* tetragonal MnCoGa (#107): r2SCAN rigidity modulus 71 GPa, Young's modulus of elasticity 186 GPa
* orthorhombic BiVO4(010)/cubic PrN(100) interface: r²SCAN+rVV10 work of separation per unit area 0.997 J m-2, shortest nearest-neighbour distance across the interface 2.55 Å, interface dipole 1.42 eV
* rhombohedral NaInSe2(10-14)/tetragonal AlGaAs2(100) [zincblende (110)] interface: r²SCAN+rVV10 work of separation per unit area 0.760 J m-2, shortest nearest-neighbour distance across the interface 2.50 Å, interface dipole -1.32 eV
* half-Heusler LiAlGe(110)/zinc-blende AlSb(110) interface: r²SCAN+rVV10 work of separation per unit area 1.65 J m-2, shortest nearest-neighbour distance across the interface 2.53 Å, interface dipole -0.453 eV
* triclinic Bi4O7(010)/cubic Si(111) interface: r²SCAN+rVV10 work of separation per unit area 2.37 J m-2, shortest nearest-neighbour distance across the interface 1.63 Å, interface dipole -1.13 eV
* cubic ScPt(110)/hexagonal MoTe2(0001) interface, lattice match 2: r²SCAN+rVV10 shortest nearest-neighbour distance across the interface 2.92 Å, interface dipole -0.507 eV
* La contact on ZnS(110): r2SCAN interface energy -4.86 J m-2
* hexagonal Nb2GaC(0001)/rhombohedral Al2O3(0001) interface: r²SCAN+rVV10 (remark: this method failed a lab check: work of separation) work of separation per unit area 1.61 J m-2
* cubic LuMg(100)/cubic VN(100) interface: r²SCAN+rVV10 work of separation per unit area 2.67 J m-2, shortest nearest-neighbour distance across the interface 2.17 Å, ΔΦ (LuMg relative to VN) -0.441 eV
* Fm-3m Cu(100) on I4/m Ti4O5(001): r²SCAN+rVV10 work of separation per unit area 1.80 J m-2, shortest nearest-neighbour distance across the interface 2.35 Å, ΔΦ (Cu relative to Ti4O5) 2.54 eV
* cubic BaF2(110)/TiO2(110) [P4_2/mnm] heterojunction: r²SCAN+rVV10 with HSE06 band edges VBM of BaF2 relative to TiO2 -1.65 eV, CBM of BaF2 relative to TiO2 3.81 eV
* hexagonal CdS(11-20)/tetragonal Ba2HfS4(001) interface: r²SCAN+rVV10 work of separation per unit area 0.868 J m-2, shortest nearest-neighbour distance across the interface 2.64 Å, interface dipole 2.11 eV
* trigonal CaZn2P2(0001) contacted by fcc Pd(111): r²SCAN+rVV10 with HSE06 band edges (remark: this method failed a lab check: a barrier's change between two metals on one substrate) electron injection barrier 0.807 eV, hole injection barrier 0.689 eV
* Ir3Rh on amorphous ZrO2: r2SCAN (remark: a learned potential made the glass) work function Φ of the detached electrode 4.90 eV, work of separation W_sep without relaxation 1.89 J m-2
* MgZn4Se5 (P3m1), (10-10) surface: r2SCAN surface energy 0.4 J m-2
* 2D heterostructure Sb2Te2Se/MoO3: HSE06 with r²SCAN's spin-orbit shift (remark: unreliable, as it has next to no gap) calculated band gap Eg of MoO3 3.04 eV